Simulation summary

r²SCAN run on monoclinic Zr2Nb2C3 (#12) finished: average bond length from Zr to its 5 closest atoms = 2.342 Å
r²SCAN run on monoclinic Hf3Zr3B3N2 (#8) finished: average bond length from Zr to its 5 closest atoms = 2.361 Å, average bond length from Hf to its 5 closest atoms = 2.345 Å
r²SCAN run on monoclinic Pb3Zr2SnO9 (#8) finished: average bond length from Zr to its 5 closest atoms = 2.091 Å